DFT results

According to DFT (r2SCAN), an O atom (bonded to 2 In and 1 Zn; 3.44 Å from the defect) at interstitial H (charge -1; as H on metal; nearest metals In at 1.7 Å, Ga at 2.4 Å, In at 2.6 Å, In at 3.1 Å and In at 3.2 Å) in amorphous InGaZnO4 (remark: such values missed their lab check; a learned potential made the glass; usually not the lowest form at this charge) has a quadrupole coupling C_Q of ¹⁷O of 3.47 MHz and a field-gradient asymmetry η of 0.50.

At the LAK on r2SCAN geometries level, an O atom (bonded to 1 Ga and 3 Zn; 3.14 Å from the defect) at an O vacancy (charge 0; the missing O was bonded to 1 Ga and 3 Zn; nearest metals Zn at 1.5 Å, Ga at 1.6 Å, Zn at 2.2 Å, Zn at 2.6 Å and Zn at 2.8 Å) in amorphous InGaZnO_x (In/Ga/Zn molar ratio 1/1/4) (remark: such values missed their lab check; a learned potential made the glass; includes a lasting rearrangement of the glass) shows a quadrupole coupling C_Q of ¹⁷O of 2.85 MHz.

At the HSE06 on r2SCAN geometries level, an O atom (bonded to 2 Ga and 1 Zn; to 3 Ga and 1 Zn without the defect; 3.15 Å from the defect) at an O vacancy (charge 0; the missing O was bonded to 2 In, 1 Ga and 1 Zn; nearest metals In at 1.8 Å, In at 1.9 Å, Ga at 2.2 Å, Zn at 2.5 Å and Ga at 3.6 Å) in amorphous In-Ga-Zn oxide (In:Ga:Zn = 1:3:2) (remark: such values missed their lab check; a learned potential made the glass) shows a quadrupole coupling C_Q of ¹⁷O of -4.23 MHz.

At the DFT (r2SCAN) level, an O atom (bonded to 3 In and 1 Zn; 3.23 Å from the defect) at interstitial H (charge -1; as a hydroxyl; nearest metals In at 2.6 Å, In at 2.6 Å, Zn at 2.7 Å, Zn at 2.8 Å and Zn at 3.0 Å) in amorphous In-Ga-Zn oxide (In:Ga:Zn = 2:1:2) (remark: such values missed their lab check; a learned potential made the glass; it may ionize in a larger cell; metals trap two of the electrons, and in HSE06 such forms are almost never as stable as charge +1; includes a lasting rearrangement of the glass) shows a quadrupole coupling C_Q of ¹⁷O of 3.56 MHz and a field-gradient asymmetry η of 0.28.

At the HSE06 on r2SCAN geometries level, an O atom (bonded to 1 In and 2 Ga; 2.42 Å from the defect) at interstitial H (charge +1; as a hydroxyl; nearest metals In at 2.5 Å, In at 2.7 Å, Ga at 3.0 Å, In at 3.2 Å and In at 3.3 Å) in amorphous InGaZnO_x (In/Ga/Zn molar ratio 1/4/1) (remark: such values missed their lab check; a learned potential made the glass) shows a quadrupole coupling C_Q of ¹⁷O of 4.56 MHz.

At the HSE06 on r2SCAN geometries level, an O atom (neighbours Zn at 1.87 Å (which has 3 O), Zn at 2.06 Å (5 O), In at 2.09 Å (5 O), Zn at 2.13 Å (5 O); 2.45 Å from the defect) at an O vacancy (charge +2; the missing O was bonded to 1 In and 3 Zn; nearest metals Zn at 2.0 Å, Zn at 2.3 Å, In at 2.6 Å, Zn at 2.7 Å and Zn at 3.3 Å) in non-crystalline In-Zn oxide of metal composition In:Zn = 1:3 (remark: such values missed their lab check; a learned potential made the glass; the sign means little, as η is near 1) shows a quadrupole coupling C_Q of ¹⁷O of -2.53 MHz and a field-gradient asymmetry η of 0.86.

At the LAK on r2SCAN geometries level, an O atom (bonded to 1 In and 2 Ga; 3.76 Å from the defect) at interstitial H (charge +1; as a hydroxyl; nearest metals Ga at 2.4 Å, Ga at 2.5 Å, In at 2.7 Å, Ga at 2.8 Å and Ga at 3.0 Å) in amorphous In-Ga oxide (In:Ga = 1:5) (remark: such values missed their lab check; a learned potential made the glass) shows a quadrupole coupling C_Q of ¹⁷O of 3.69 MHz.

According to HSE06 on r2SCAN geometries, an O atom (bonded to 1 In, 1 Ga and 1 Zn; 2.60 Å from the defect) at interstitial H (charge -1; as a hydroxyl; nearest metals Zn at 2.4 Å, Ga at 2.5 Å, Zn at 2.6 Å, In at 2.8 Å and In at 3.0 Å) in amorphous In-Ga-Zn oxide (In:Ga:Zn = 5:1:6) (remark: such values missed their lab check; a learned potential made the glass; it may ionize in a larger cell; metals trap two of the electrons, and in HSE06 such forms are almost never as stable as charge +1) has a quadrupole coupling C_Q of ¹⁷O of 3.64 MHz.